At the GW (G0W0@r²SCAN) level, ZrSi2O6 [P-31m] shows a calculated Eg^dir of 6.247 eV.